Computed values

With rev-vdW-DF2, we obtain for the reaction HCl* → Cl* + H* on Si-terminated CoSi2(111) precovered with 8.1 Cl per nm² (lateral cell area: 1.12 nm²) (remark: not checked against measurements; the surface itself rearranges) a Δ_rE for separately adsorbed species of 0.49 eV.

Calculations on out-diffusion of hydrogen at the C54-TiSi2(111) surface with Si termination (axes a < b < c, the most weakly bound atom of an adsorbed layer of 10.3 H atoms/nm² (7 per cell), with the others left on the surface, from its most stable site up to 2.15 Å deep to that on the surface, no tunneling) with BEEF-vdW + harmonic transition-state theory on rescaled rev-vdW-DF2 geometries and vibrations (remark: not checked against measurements; the clean surface is partly reconstructed; the shallow and deep sites lie at nearly one depth; the layer reconstructs the surface, and other reconstructions may be lower) yield a log10 of the rate coefficient in 1/s at 200 °C of 8.6, a log10 of the rate coefficient in 1/s at 300 °C of 9.4 and a log10 of the rate coefficient in 1/s at 400 °C of 9.9.

Calculations on the gas-phase reaction [Hf(SH)4]2 → 2 Hf(SH)4 with PBE0-D3(BJ) (remark: not checked against measurements) yield a dissociation enthalpy at 298 K of 145.3 kJ mol⁻¹ and an entropy of reaction at 298 K and 1 bar of 225 J/(mol K).

Calculations on cyclo[CH(CH(CH3)2)CH2CH2CH(CH3)CH2CH2] adsorbed on Ru(10-15) with optB88-vdW//rev-vdW-DF2 (remark: the same calculation in rev-vdW-DF2 missed its lab check on binding energies) yield a free energy of adsorption with harmonic vibrational contributions at 200 °C and 10 Pa of -0.18 eV, a free energy of adsorption with harmonic vibrational contributions at 300 °C and 10 Pa of 0.09 eV and a free energy of adsorption with harmonic vibrational contributions at 400 °C and 10 Pa of 0.36 eV.

With RPBE on rescaled rev-vdW-DF2 geometries, we obtain for O in place of one Ta atom 2.2 Å below the Ta(110) surface (O relaxes off the site) (remark: the same calculation in rev-vdW-DF2 missed its lab check on pure metals) a substitutional formation energy E_f (μ_O from gaseous H2O minus H2, μ_Ta from bulk solid Ta) of 1.02 eV and a seg. energy (ref. like site at depth 4.6 Å, negative favors this site) of 0.10 eV.

Calculations on oxygen vacancy with incorporated nitrogen near the interface between amorphous SiO2 and the amorphous InGaZnO4 beneath it (distance from interface 2 into the amorphous InGaZnO4: 0.7 Å) with hybrid DFT (HSE06) (remark: one site in one model; a lower structure may be missing; not checked against measurements) yield a nitrogen binding energy (positive when bound, relative to the free atom) for a charge-conserving reaction at q = +2 of 1.96 eV, an energy released on binding a free N atom, with the Fermi level at mid-gap of amorphous InGaZnO4 of 1.96 eV and a N binding energy with E_F at the conduction band edge of a-InGaZnO4 (free-atom reference, positive = bound) of 4.54 eV.

Calculations on an oxygen divacancy (V_O–V_O) in α-quartz GeO2 (charge -1, spin 1/2, about C2 symmetry, nucleus: O with 2 Ge at 1.72 to 1.80 Å, 3.78 Å from the atom with the most spin, mean of 2 alike) with hybrid DFT (HSE06) yield a p-orbital spin population in the atom's PAW sphere of 0.031 electrons.

With RPBE//rev-vdW-DF2, we obtain for Si-terminated HfSi(210) (lattice constants b < c < a) with adsorbed SiI2OCH3 (remark: the same calculation in rev-vdW-DF2 missed its lab check) a formation energy relative to CH4(g), H2O(g), SiH4(g), HI(g) and H2(g) of -1.77 eV.

Calculations on the reaction O-H* + HfI4 → O-HfI3* + HI at a full inhibitor layer of bis(dimethylamino)dimethylsilane (bound by SiMe2(NMe2)2 + H* → SiC4H12N* + C2H7N; 1.7 per nm²) on amorphous HfO2 with 6.7×10¹⁴ OH/cm² (1.19 nm² surface unit cell, gas-phase pressure of 10 Pa) with transition-state theory on ωB97M-V//r²SCAN+rVV10 (remark: not checked against measurements; an unconfirmed saddle; one patch of a glass that a learned potential made; other bonds change too; with estimated vibrations) yield a common logarithm of the rate coefficient for the reverse process (per second) at 250 °C of -5.6 and a log10 γ (γ = reaction probability per collision) at 250 °C of 0.0.

Calculations on the gas-phase dissociation InMe(OH)⁺ → In(OH)⁺ + CH3 with ωB97M-V//ωB97X-D3(BJ) (remark: not checked against measurements) yield a ΔE_diss(0 K) of 3.11 eV.

Calculations on the gas-phase dissociative electron attachment e⁻ + GeEt3 → GeEt2⁻ + C2H5 with r²SCAN-D4//ωB97X-D3(BJ) (remark: not checked against measurements) yield a thermodynamic threshold energy at 0 K of 1.10 eV.

Calculations on a free-standing (101) film of 5 cation layers cut from tetragonal (P42/nmc) ZrO2 (indexed on a 3.6 × 3.6 × 5.2 Å cell, at -3% biaxial strain, bare) with one-shot HSE06 on r²SCAN+rVV10 orbitals and geometries (remark: this method missed its lab check; the k-mesh can miss a band edge) yield an ionization energy (IE) from the bulk VBM to the mean vacuum level of the two faces of 8.57 eV.